First-principles data

| Compound | Symmetry | Theory | Result |
|---|---|---|---|
| K2RaNb2O7 | I4/mmm | r²SCAN shifted to the HSE06 gap | static refractive index n(0) 2.06; ε_inf 4.26; real part of the complex refractive index at 589 nm 2.13; long-wavelength refractive-index anisotropy 0.034; birefringence Δn at 589 nm 0.028; Abbe no. 21 |
| Rb2VI4Br2 | C2/m | HSE06 | max abs(m) in V atomic spheres 1.10 μ_B |
| CaAu2Al4Si | P4/nmm | r²SCAN | ε_1 at 633 nm 4.4; ε″(633 nm) 14 |
| FePt5 | Amm2 | r²SCAN | mean net atomic charge of Fe from Bader analysis 0.95 e; mean net atomic charge of Pt from Bader analysis -0.19 e |
| Sm4Pd10In21 | C2/m | r²SCAN | Pd–In nearest-neighbor distance 2.66 Å; Sm–In nearest-neighbor distance 3.18 Å |
| TiVS4 | C2/m | r²SCAN+rVV10 | R(450 nm) 27 %; R(550 nm) 43 %; R(633 nm) 43 %; R(650 nm) 42 % |
| La3Hf | I4/mmm | r²SCAN | ΔE_f 0.21 eV/atom |
| Co4BP3 | Pm | r²SCAN | partial DOS of Co 3d states at E_F per eV and Co atom 0.25; partial DOS of B 2p states at E_F per eV and B atom 0.079; partial DOS of P 3p states at E_F per eV and P atom 0.083 |
| Tl2U2HfSe6 | C2/m | r²SCAN+rVV10 | per-atom electron population of the occupied Tl(6s) states 1.9; occupied Tl 6s band centre relative to the VBM -5.74 eV; per-atom electron population of the occupied Tl(6p) states 0.9; per-atom electron population of the occupied U(6d) states 2.1; per-atom electron population of the occupied U(5f) states 3.1; occupied U 5f band centre relative to the VBM -0.60 eV |
| CeNi2Al5 | Immm | r²SCAN | electric field gradient V_zz at Ni 1.93 ×10²¹ V/m²; EFG asymmetry parameter η at the Ni site 0.48; Ni quadrupolar coupling constant C_Q (absolute value) 7.57 MHz; highest nuclear quadrupole resonance frequency of nickel 3.93 MHz |
| ZnGaAl | I4mm | r²SCAN | imaginary part of the interband dielectric function at 0.5 eV 104; imaginary part of the interband dielectric function at 0.75 eV 72; imaginary part of the interband dielectric function at 1 eV 36; imaginary part of the interband dielectric function at 1.25 eV 29; imaginary part of the interband dielectric function at 1.5 eV 40; imaginary part of the interband dielectric function at 2 eV 31 |
| CeOBr2 | P21/m | r²SCAN+rVV10 shifted to the HSE06 gap | calculated absorption edge offset above E_g 0.02 eV; direct absorption edge (α = 10 μm⁻¹) 2.31 eV; 589 nm absorption coefficient due to k-conserving transitions 0.00 per μm; ideal PCE at 0.5 μm absorber thickness (direct transitions only) 17.4 % |